Simulation summary

With PBE0-D4//rev-vdW-DF2, we obtain for solid Hf(C13H21)(C7H7) (C13H21 has SMILES CC(C)(C)c1cc[c-](C(C)(C)C)c1, C7H7 has SMILES C1=CC=C[CH-]C=C1) (molecular crystal, space group P21/c, 4 formula units per primitive cell, hypothetical packing copied from the Zr analogue) (remark: the same calculation in rev-vdW-DF2 missed its lab check on differences between like compounds) a static sublimation energy (no vibrations) of 101.5 kJ/mol, a sublimation enthalpy at 298 K (estimated as the static energy minus 2RT) of 96.6 kJ/mol and a D4 dispersion part of the static sublimation energy of 116.3 kJ/mol.
With r²SCAN+rVV10, we obtain for a single Cu adatom on Mo(100) (remark: this method missed its lab check on barriers; the slab's magnetism may be an artefact) a hopping diffusion barrier in the easiest direction of 0.767 eV and a hopping diffusion barrier in the second easiest direction of 0.798 eV.
With ωB97M-V//PBE0-D3(BJ), we obtain for gaseous Ge(hfac)2 (hfac: hexafluoroacetylacetonato) a ground-state spin multiplicity of 1.
Calculations on the reaction [C5H7O2]* + WCl5 → Cl* + [C5H7O2]WCl4 at a full inhibitor layer of acetylacetone (enol) (bound by Hacac + NH2* → C5H7O2* + NH3; 3.4 per nm²) on amorphous Si3N4 with 4.3 NH2 and 4.3 NH per nm² (1.16 nm² cell) with rev-vdW-DF2//r²SCAN+rVV10 (remark: not checked against measurements; a higher saddle may lie on the way; from a constrained structure, not a true saddle; its edge-sharing tetrahedra may be unusually reactive; one patch of a glass that a learned potential made; the slab has a lower form) yield a transition-state energy (relative to the separated reactants) of 2.53 eV and an activation barrier (from the adsorbed state) of 4.09 eV.
Calculations on HfI4 adsorbed on a full inhibitor layer of trimethoxy(propyl)silane (bound by Si(nPr)(OMe)3 + H* → SiC5H13O2* + CH4O; 2.5 per nm²) on a-HfO₂ slab with 6.7 surface OH per nm² (1.19 nm² supercell) with transition-state theory on HSE06-D3(BJ)//r²SCAN+rVV10 (remark: not checked against measurements; one patch of a glass that a learned potential made; with estimated vibrations) yield a log10 of the rate constant of molecular desorption in s⁻¹ (150 °C) of 9.8, a log10 of the rate constant of molecular desorption in s⁻¹ (250 °C) of 11.4 and a log10 of the rate constant of molecular desorption in s⁻¹ (350 °C) of 12.4.
Calculations on the gas-phase dissociative electron attachment e⁻ + SiMe2Br2 → SiMeBr2⁻ + CH3 with CCSD(T)//ωB97X-D3(BJ) (remark: not checked against measurements) yield a thermochemical threshold energy at 0 K of 1.46 eV.
With ωB97M-V//ωB97X-D3(BJ), we obtain for the gas-phase ligand-exchange reaction MoOF₄ + SiH₂Cl₂ → MoH(O)F₃ + SiHCl₂F (remark: not checked against measurements) a reaction enthalpy at 298 K of -37.3 kJ/mol, a Gibbs energy of reaction at 100 °C and 1 bar of -44.8 kJ/mol, a Gibbs energy of reaction at 200 °C and 1 bar of -46.9 kJ/mol, a Gibbs energy of reaction at 300 °C and 1 bar of -49.1 kJ/mol and a Gibbs energy of reaction at 400 °C and 1 bar of -51.2 kJ/mol.
With r2SCAN, we obtain for Zr5InPb3 [P63/mcm] (r2SCAN structure) a product ρλ of resistivity and mean free path (constant mean free path, along a) of 37.6 ×10⁻¹⁶ Ω m², a product ρλ of resistivity and mean free path (constant mean free path, along c) of 14.5 ×10⁻¹⁶ Ω m² and a product ρλ of resistivity and mean free path (constant mean free path, from the conductivity's mean over directions) of 24.6 ×10⁻¹⁶ Ω m².
With DD-PBE0 on HSE06 geometries, we obtain for P on O's site in MgO [Fm-3m] (charge 0, spin 1/2, about D3d symmetry, nucleus: Mg with 5 O at 1.95 to 2.18 Å and 1 P at 2.31 Å, 2.31 Å from the atom with the most spin, mean of 6 alike) a quadrupole coupling eQVzz/h of ²⁵Mg of -11.6 MHz and a net spin on the atom (in its Voronoi cell) of 0.026 electrons.
Calculations on CF₂C(O)CHC(CF₂)O* → CF₂C(O)CHC(CF)O* + F* on Cu(111) with optB88-vdW//rev-vdW-DF2 (remark: the same calculation in rev-vdW-DF2 missed its lab check) yield an activation barrier from the adsorbed reactant of 0.94 eV.
With r²SCAN+rVV10 on rescaled rev-vdW-DF2 geometries, we obtain for a substitutional arsenic impurity on a host site 2.3 Å below the stepped (101̄5) face of ruthenium (remark: the same calculation in rev-vdW-DF2 missed its lab check on pure metals) a substitution energy (As taken from gaseous AsH3 minus 3/2 H2, Ru returned to solid Ru) of -0.27 eV and a segregation energy (from the like site 3.9 Å deep, negative if this site is favored) of -0.42 eV.
With r²SCAN+rVV10, we obtain for a free-standing α-Al₂O₃(101̄0) thin film (corundum, R3̄c, 12 cation layers) (3 adsorbed HF per face per 62 Å² surface unit cell, indices based on a 4.8 × 4.8 × 13.0 Å unit cell) (remark: not checked against measurements) a surface energy (mean of both faces, relative to the crystal and free HF at 0 K) of 0.6 J/m2, an energy relative to the bulk α (corundum, R-3c) phase and free HF at 0 K of 96.9 meV per cation and an energy change from the bare film (per HF taken up, negative if favorable) of -2.632 eV.
With LDA, we obtain for rock-salt AlN doped with 20.8 at.% B (cation basis) (unstressed, disorder represented by a single Al₃₈B₁₀N₄₈ quasirandom cell) (remark: not checked against measurements) a lattice constant a of 4.022 Å.
With r²SCAN with HSE06 band edges, we obtain for Ga-site Bi in hexagonal GaN (remark: such peaks were too low in GaN) an emission peak if radiative (hole capture at charge 0) of 1.45 eV.
Calculations on the reaction Ni(dmap)2* → Ni(CH3N(CH3)CHCH(CH3)O)(dmap)* + H* on Si-terminated NiSi2(111) (dmap: 1-dimethylamino-2-propoxide) with optB88-vdW//rev-vdW-DF2 (remark: the same calculation in rev-vdW-DF2 missed its lab check) yield an activation barrier from the adsorbed reactant of 2.01 eV and an energy of the transition state relative to the gas-phase reactant of 0.32 eV.
Calculations on the reaction HfCp(NMe2)3 → Hf(C5H5)(NMe2)2* + NMe2* (with further changes of bonds; HfCp(NMe2)3 = (cyclopentadienyl)tris(dimethylamido)hafnium) on Cu₂O(100) with 5.6 bridging OH per 100 Å² (model for the native oxide on copper) (1.43 nm² slab cell, gas phase at 10 Pa) with transition-state theory on r²SCAN+rVV10 (remark: this method missed its lab check on sticking probabilities; a lower path may exist; other bonds change too; the product can fall back, so it assumes a further step that takes 1 s; with estimated vibrations) yield a log10 of the net rate per site in s⁻¹, ignoring competing reactions (150 °C) of 2.5, a log10 of the net rate per site in s⁻¹, ignoring competing reactions (250 °C) of 1.2, a log10 of the net rate per site in s⁻¹, ignoring competing reactions (350 °C) of -0.8 and a log10 of the net rate per site in s⁻¹, ignoring competing reactions (450 °C) of -3.0.
With r2SCAN, we obtain for an O atom (of a hydroxyl; neighbours Zn at 2.05 Å (which has 4 O), Zn at 2.09 Å (5 O), In at 2.28 Å (6 O); H at 0.971 Å; 0.97 Å from the defect) at interstitial H (charge +1; as a hydroxyl; nearest metals Zn at 2.3 Å, Zn at 2.3 Å, Zn at 2.5 Å, In at 2.6 Å and Ga at 2.9 Å) in am-InGaZnO₄ (remark: not checked against measurements; a learned potential made the glass; without the cell's charged background, about 0.2 eV higher per unit of positive charge; with the core hole its sign may differ) an initial-state O 1s binding-energy shift (relative to its element's mean in the defect-free film) of 1.31 eV and an initial-state O 1s binding-energy shift (relative to the same atom without the defect) of 1.88 eV.
Calculations on Ga-site P in ZB AsGa (charge +1, spin 1/2, about C3v symmetry, nucleus: Ga with 4 As at 2.45 to 2.46 Å, 6.16 Å from the atom with the most spin, mean of 6 alike) with DD-PBE0 on HSE06 geometries yield a net spin on the atom (in its Voronoi cell) of 0.008 electrons.
Calculations on Ta in place of one Al atom in the top plane of the Al/Ir-terminated IrAl(110) surface with rev-vdW-DF2 yield a height of Ta above the clean surface's top atoms of -0.06 Å, a displacement of Ta from the lattice site of 0.06 Å, a distance from Ta to the nearest Ir of 2.65 Å, a distance from Ta to the nearest Al of 2.99 Å, a Bader charge of Ta of 1.38 e and a largest displacement of a host atom of 0.16 Å.
With LDA, we obtain for wurtzite AlN alloyed with Gd at 8.33% of the cation sites (film orientation (0001), -2% biaxial strain, Al₄₄Gd₄N₄₈ simulation cell, one quasi-random structure) (remark: not checked against measurements) a lattice constant a of 3.088 Å and a lattice constant c of 5.071 Å.
Calculations on Zr-site Ge in monoclinic O₂Zr (net magnetization 0 μB (q = 0), 1 μB (q = -1)) with r2SCAN (remark: one charge is never the lowest (negative U); the host also self-traps holes; from an extrapolated curve; such barriers missed their lab check, and real ones can be far lower) yield a Marcus capture barrier (hole capture at charge -1) of 0.44 eV.
With r²SCAN with HSE06 band edges, we obtain for Ga-site Sb in ordered Ga₀.₁₂₅Al₀.₈₇₅N [Cm, no. 8] (alloy with ordered site occupancies) (remark: a charge may not be stable; the host's gap may be too narrow) a transition level above valence band (+1/0) of 3.35 eV, a transition level below conduction band (+1/0) of 1.88 eV, a transition level above valence band (-1/-2) of 4.98 eV and a transition level below conduction band (-1/-2) of 0.25 eV.
Calculations on the aqueous SiF₃-OSi(OSiH₃)₃ + HF₂⁻ reaction (Si–O cleavage, SiO₂ cluster model) (extra explicit waters: 3, etchant: 1 M, mechanism: associative) with LC-ωPBE-D3(BJ)/SMD//B3LYP-D4 (remark: this method missed its lab check) yield a Gibbs energy of the reactant complex relative to the separated reactants (25 °C) of 30.6 kJ/mol, a Gibbs energy of the first intermediate relative to the separated reactants (adduct, 25 °C) of -21.7 kJ/mol, a Gibbs energy of the second transition state relative to the separated reactants (Si-F forms and H transfer, 25 °C) of -3.4 kJ/mol, a Gibbs energy of the second intermediate relative to the separated reactants (adduct, 25 °C) of -27.3 kJ/mol, a Gibbs energy of the third intermediate relative to the separated reactants (adduct, 25 °C) of -37.9 kJ/mol and a Gibbs energy of the product complex relative to the separated reactants (25 °C) of -43.2 kJ/mol.
With RPBE on rescaled r²SCAN geometries, we obtain for interstitial H in TaN [P-6m2] (under 1 bar of H2, if no compound forms) (remark: not checked against measurements) a log10 of the solubility in H atoms per host atom (100 °C) of -19.9, a log10 of the solubility in H atoms per host atom (400 °C) of -12.8 and a log10 of the solubility in H atoms per host atom (800 °C) of -9.5.
Calculations on the gas-phase reaction Ru(C2H5)Cp(CO)2 + cyclo[NHSiH2NHSiH2] → Ru(NHSiH2NHSiH2CH2CH3)Cp(CO)2 (second reactant: a molecular model of a silazane ring of two Si; surface modeled: silicon nitride) with PW6B95-D3(BJ)//ωB97X-D3(BJ) (remark: not checked against measurements; a structure keeps a stray imaginary mode) yield a reaction enthalpy at 298 K of -19.7 kJ/mol.
With HISS, we obtain for S on O's site in bixbyite In2O3 [Ia-3] (net spin 0 μB at charge +4 and 1 μB at charge +3, in a metastable form at charge +4) (remark: the same atoms are lower as another defect; a lower electronic state was found; one charge is never the lowest (negative U); such values missed their lab check) a relaxation energy (charge +4, from the geometry of charge +3) of 2.51 eV.
With RPBE//rev-vdW-DF2, we obtain for Co(CO)₄(g) + SiH₂Cl₂(g) → CoSi(s) + 4 CO(g) + 2 HCl(g) (remark: this method missed its lab check, putting depositions too far uphill) an electronic reaction energy of 2.52 eV, a reaction free energy with each gas at 1 bar (200 °C) of -0.12 eV, a reaction free energy with each gas at 1 bar (300 °C) of -0.62 eV and a reaction free energy with each gas at 1 bar (400 °C) of -1.12 eV.
Calculations on gaseous SiH3(NEt2) (name: (diethylamino)silane) with ωB97X-D3(BJ) yield a largest H-Si-N angle of 115 degrees.
Calculations on a 3-layer stack of InSe in AbbA BccB CaaC stacking (sites lettered from the bottom, anions in capitals) with optB86b-vdW (remark: not checked against measurements) yield a valence band maximum relative to the vacuum above of -5.684 eV and a conduction band minimum relative to the vacuum above of -4.888 eV.
With HSE06, we obtain for wurtzite AlN with Zn on 8.33% of the cation sites and Ge on 8.33% of the cation sites (stress-free, one quasi-random Al40Zn4Ge4N48 cell, single domain) (remark: not checked against measurements) a piezoelectric constant e33 of 1.39 C/m², a piezoelectric constant e31 of -0.56 C/m², a piezoelectric constant e15 of -0.33 C/m² and a piezoelectric constant e31,f of a clamped film of -0.96 C/m².
Calculations on an In atom (with a share of the trapped electrons; neighbours O at 2.13, 2.25, 2.25 and 2.27 Å; nearest metal Zn at 2.70 Å; 4.24 Å from the defect) at interstitial H (charge -1; as a hydroxyl; nearest metals Zn at 2.2 Å, Zn at 2.3 Å, In at 2.5 Å, In at 2.6 Å and In at 2.6 Å) in indium zinc oxide (amorphous, 1 In per 3 Zn) with r2SCAN (remark: such values missed their lab check, which had only other elements; a learned potential made the glass; it may ionize in a larger cell; metals trap two of the electrons, and in HSE06 such forms are almost never as stable as charge +1; includes a lasting rearrangement of the glass; the sign means little, as η is near 1) yield a quadrupole coupling C_Q of ¹¹⁵In of -246 MHz and a field-gradient asymmetry η of 0.97.
With optB88-vdW//rev-vdW-DF2, we obtain for CF on the (111) surface of rhodium (remark: the same calculation in rev-vdW-DF2 missed its lab check) a formation energy (against CH4(g), HF(g) and H2(g)) of 1.11 eV.